Computed values

When hexagonal Ti₂WC₂Si [P6̄m2] is calculated with PET-MAD-S 1.6 (machine-learned potential), the K0 is 201 GPa.
We ran TASK on CaGeO₃ perovskite [Pnma] (uniaxial strain ∥ [001]: +1%, transverse dimensions constant) and found that its theoretical band gap is 3.28 eV.